DFT results

With MS-PBEl, we obtain for the neutral point defect Va$_\text{Zr}$ (3-fold site) in AlN$_{2}$Zr$_{4}$ in Cmcm (28-atom supercell) a DOS within ~0.4 eV of E$_{F}$ of 0.394 states/eV per atom. With r2SCAN+D3(BJ), we obtain for the point defect N$_\text{Se}$ in 1T-Se$_{2}$V (on 1 of 18 sublattice sites) a DOS within ~0.4 eV of E$_{F}$ of 0.501 states/eV per atom, a spin polarization P close to the Fermi level of 73.70 %, a total spin moment m$_{s}$ of the cell of 8.881 Bohr magnetons and a largest local magnetic moment (spin contribution) of 1.405 Bohr magnetons. With HSE06, we obtain for B2 InYb a DOS within ~0.4 eV of E$_{F}$ of 0.417 states/eV per atom. With HSE06, we obtain for the point defect Re$_\text{Mn}$ in GeMnSc in P4/nmm (on 1 of 8 sublattice sites) a DOS within ~0.4 eV of E$_{F}$ of 0.448 states/eV per atom, a spin polarization P close to the Fermi level of -9.49 %, a total spin moment m$_{s}$ of the cell of 23.66 Bohr magnetons and a largest local magnetic moment (spin contribution) of 3.798 Bohr magnetons.